First-principles data

* Cu4BS3 [#148]: DFT-HSE06 net spin moment 0.00 μ_B/atom